Simulation summary

rev-vdW-DF2 predicts that the band of the rock of SiH3 bonded to C (mixed with the motion of the slab's own bonds; skeletal bend at C bonded to four Si; the lower in wavenumber of 2 such; one mode per cell) at the reacting site after the step SiH4(g) → SiH3* + H* (at the two atoms of one dimer (bare Si and bare C)) on clean Si(001)-(2×1) surface (2.4 nm² supercell) (remark: the product may have lower forms) has a harmonic frequency ω of 515 cm⁻¹.
rev-vdW-DF2 predicts that the band of the skeletal bend at CH bonded to two C and Hf (the lower in wavenumber of 2 such; 2 modes per cell) at the reacting site after the step O-Hf(C5H5)(NMe2)2* → O-HfH(C5H5)(NMe2)* + MeN=CH2 (earlier: HfCp(NMe2)3 binds at O-H and loses NMe2 as HNMe2) on α-cristobalite SiO2(101) with 4.9 single silanols per nm² (1.6 nm² cell) (remark: such values missed their lab check in r2SCAN+rVV10; the product may have lower forms) has an intensity-weighted average harmonic wavenumber of 607 cm⁻¹.